Ga2Te2S (Cc) | r2SCAN meta-GGA | S–neighbour distance averaged over the 2 closest atoms 2.333 Å | Te–neighbour distance averaged over the 2 closest atoms 2.610 Å